With HISS, we obtain for a regular arsenic-arsenic bond near the interface of Al2O3 with the arsenic-terminated (001) face of In0.5Ga0.5As (1.2 Å into the In0.5Ga0.5As from interface 1, the upper As-terminated (001) face of In0.5Ga0.5As against Al2O3, total charge 0, reaction: among the atoms of As-As + H2O, a step that breaks As-Al and O-H and forms As-H) (remark: one path at one site in one model; not checked against measurements) an initial-state energy relative to the isolated neutral site and gas-phase H2O of -0.22 eV and a final-state energy on the reaction path, measured from the unreacted neutral site and isolated H2O of -0.74 eV. Calculations on a regular Si-O bond near the interface of SiO2 on Si(001) (0.7 Å into the amorphous SiO2 from interface 1, total charge 0, reaction: among the atoms of Si-O + H2O, a step that breaks O-H and forms Si-O and O-H) with r²SCAN+rVV10 (remark: one path at one site in one model; the reactants have a lower arrangement; not checked against measurements) yield an initial-state energy relative to the isolated neutral site and gas-phase H2O of -0.05 eV. With r²SCAN+rVV10, we obtain for near-interface regular Ge-Ge bond in GeO2 on Ge(001) (1.1 Å into the Ge from interface 1, total charge 0, reaction: Ge-Ge + H2O → Ge-OH + H-Ge) (remark: one path at one site in one model; an end point may not be fully relaxed; not checked against measurements) an initial-state energy relative to the isolated neutral site and gas-phase H2O of -0.38 eV, an E_TS relative to neutral site + H2O(g) of 2.11 eV and a final-state energy on the reaction path, measured from the unreacted neutral site and isolated H2O of 1.14 eV. Calculations on a-SiO2/a-InGaZnO4 interface with a nearby oxygen vacancy (5.9 Å into the amorphous SiO2 from interface 2, total charge 0, reaction: Si-Si + H2O → Si-OH + H-Si) with hybrid DFT (HSE06) (remark: one path at one site in one model; not checked against measurements) yield an initial-state energy relative to the isolated neutral site and gas-phase H2O of -0.10 eV, an E_TS relative to neutral site + H2O(g) of 1.86 eV and a final-state energy on the reaction path, measured from the unreacted neutral site and isolated H2O of 0.04 eV. With RPBE, we obtain for a regular Si-O bond near the interface of monoclinic HfO2(001) on amorphous SiO2 (0.6 Å into the amorphous SiO2 from interface 1, total charge 0, reaction: Si-O + H2O → Si-OH + H-O) (remark: one path at one site in one model; the bonds that change differ from those named; not checked against measurements) an initial-state energy relative to the isolated neutral site and gas-phase H2O of 0.05 eV, an E_TS relative to neutral site + H2O(g) of 1.68 eV and a final-state energy on the reaction path, measured from the unreacted neutral site and isolated H2O of 0.09 eV. Calculations on a regular Al-O bond near the interface of amorphous Al2O3 on bixbyite In2O3(001) (0.4 Å into the amorphous Al2O3 from interface 1, total charge 0, reaction: Al-O + H2O → Al-OH + H-O) with DFT (r2SCAN) (remark: one path at one site in one model; the bonds that change differ from those named; not checked against measurements) yield an initial-state energy relative to the isolated neutral site and gas-phase H2O of 0.09 eV, an E_TS relative to neutral site + H2O(g) of 1.34 eV and a final-state energy on the reaction path, measured from the unreacted neutral site and isolated H2O of 0.40 eV. With DFT (r2SCAN), we obtain for regular network Zn-O bond near the interface of a-InGaZn4O7 with an a-HfO2 overlayer (1.9 Å into the amorphous InGaZn4O7 from interface 2, total charge 0, reaction: Zn-O + H2O → Zn-OH + H-O) (remark: one path at one site in one model; not checked against measurements) an initial-state energy relative to the isolated neutral site and gas-phase H2O of -0.56 eV, an E_TS relative to neutral site + H2O(g) of 0.27 eV and a final-state energy on the reaction path, measured from the unreacted neutral site and isolated H2O of -0.10 eV. Calculations on oxygen vacancy near the interface of silicon (001) with Si4O5N2 (1.9 Å into the amorphous Si4O5N2 from interface 1, total charge 0, reaction: among the atoms of Si-Si + H2O, a step that breaks Si-Si and O-H and forms Si-H and Si-H) with RPBE (remark: one path at one site in one model; not checked against measurements) yield an initial-state energy relative to the isolated neutral site and gas-phase H2O of 1.40 eV and a final-state energy on the reaction path, measured from the unreacted neutral site and isolated H2O of 1.56 eV. With HISS, we obtain for regular network Ga-O bond near the interface of a-In3GaZn2O8 with an a-Al2O3 overlayer (0.4 Å into the amorphous Al2O3 from interface 1, total charge 0, reaction: Ga-O + H2O → Ga-OH + H-O) (remark: one path at one site in one model; not checked against measurements) an initial-state energy relative to the isolated neutral site and gas-phase H2O of -0.06 eV and an E_TS relative to neutral site + H2O(g) of 0.75 eV. With r²SCAN+rVV10, we obtain for a regular Si-O bond near the interface of SiO2 on the polar faces of 4H-SiC (0.1 Å into the amorphous SiO2 from interface 1, the Si face, (0001), of 4H-SiC against SiO2, total charge 0, reaction: Si-O + H2O → Si-OH + H-O) (remark: one path at one site in one model; the bonds that change differ from those named; not checked against measurements) an initial-state energy relative to the isolated neutral site and gas-phase H2O of -3.17 eV and a final-state energy on the reaction path, measured from the unreacted neutral site and isolated H2O of 1.84 eV. Calculations on a regular Si-O bond near the interface of amorphous La2O3 on amorphous SiO2 (2.7 Å into the amorphous SiO2 from interface 1, total charge 0, reaction: Si-O + H2O → Si-OH + H-O) with hybrid DFT (HSE06) (remark: one path at one site in one model; not checked against measurements) yield an initial-state energy relative to the isolated neutral site and gas-phase H2O of 0.95 eV and a final-state energy on the reaction path, measured from the unreacted neutral site and isolated H2O of -0.75 eV. Calculations on a regular Si-O bond near the interface of HfO2/SiO2 on Si0.75Ge0.25(001) strained to Si (0.5 Å into the amorphous SiO2 from interface 1, the upper (001) face of Si0.75Ge0.25 against SiO2, total charge 0, reaction: Si-O + H2O → Si-OH + H-O) with DFT (r2SCAN) (remark: one path at one site in one model; not checked against measurements) yield an initial-state energy relative to the isolated neutral site and gas-phase H2O of -1.64 eV and an E_TS relative to neutral site + H2O(g) of 1.06 eV. Calculations on a regular silicon-silicon bond near the interface of SiO2 on Si0.5Ge0.5(001) biaxially strained to match silicon (1.6 Å into the Si0.5Ge0.5 from interface 1, total charge 0, reaction: among the atoms of Si-Si + H2O, a step that breaks Si-Si and O-H and forms Si-O, Si-H and Si-O) with RPBE (remark: one path at one site in one model; not checked against measurements) yield an initial-state energy relative to the isolated neutral site and gas-phase H2O of 0.36 eV and a final-state energy on the reaction path, measured from the unreacted neutral site and isolated H2O of 0.80 eV.